Simulation summary

Crystal & Symmetry & System & Functional & Wavenumber below which vibrational modes carry 50% of the heat current [cm^-1] & Wavenumber below which vibrational modes carry 90% of the heat current [cm^-1] \\
\hline
Sr2Ag(BO3)2 & C2/m & at 600 K & r2SCAN meta-GGA & 65 & 320 \\
AgMnSnSe4 & Imma, #74 & for T = 300 K & r2SCAN meta-GGA & 27 & 78 \\